[r²SCAN] orthorhombic K2TlPO4 (Imm2, orthorhombic) (remark: doubtful): directionally averaged hole effective mass (harmonic mean) = 1.351 m0
[r²SCAN] tetragonal CsRbHgO2 (I4mm, tetragonal): cell volume per atom = 27 Å³/atom
[r²SCAN+D3(BJ)] 1T-platinum disulphide: ω_max(Γ) of the simulation cell = 358.3 1/cm
[PBEsol+DMFT] tetragonal Mg3Ti2Ru (P4/mmm, tetragonal): maximum long-time d-shell magnetic moment in the paramagnetic phase = 0.319 Bohr magnetons, maximum instantaneous local moment of a d shell = 1.687 Bohr magnetons, quasiparticle mass enhancement 1/Z = 1.249
[GGA-PBEsol] In7As2Sb5 (R3m), +1.5% uniaxial strain along [11-20], other dimensions held: wavenumber of the lowest-lying optical phonon at the Brillouin zone centre (negative if imaginary) = 20.22 1/cm
[EAM (force field)] cubic ordered TaW0.5Mo0.5 (Fm-3m, cubic): cell volume per atom = 17 Å³/atom
[PBEsol+DMFT] CdCuOS (P4/nmm): maximum long-time d-shell magnetic moment in the paramagnetic phase = 0.723 Bohr magnetons, maximum instantaneous local moment of a d shell = 0.881 Bohr magnetons
[PET-OMat-S (machine-learned potential)] tetragonal HfTa2N (P4/nmm, tetragonal), pressure: 6 GPa: wavenumber of the lowest-lying optical phonon at the Brillouin zone centre (negative if imaginary) = 75.21 1/cm
[r²SCAN] ZrO2 (C2/m): ω_max(Γ) of the simulation cell = 813.9 1/cm
[PBEsol on HSE06 bands with spin–orbit coupling] rhombohedral CdAlSbSe (R3m, rhombohedral), -2.4% isotropic strain within the (0001) plane: electron mobility (directional average, 300 K) = 1154 cm²/(V s), mean electron mobility in the plane of strain at 300 K = 1033 cm²/(V s), out-of-plane electron mobility at 300 K under in-plane strain = 1396 cm²/(V s), 300 K hole mobility μp, avg. over crystal directions = 289.7 cm²/(V s), mean mobility of holes parallel to the strained plane at 300 K = 404.0 cm²/(V s), μp normal to the strained plane at 300 K = 60.96 cm²/(V s)
[GGA-PBEsol] monoclinic Gd4O4SeS (C2/m, monoclinic): E_f = -3.2 eV/atom
[RPA@r²SCAN] monoclinic ordered CaSn0.5Ge0.5S2 (P2/m, monoclinic): E_f = -1.3 eV/atom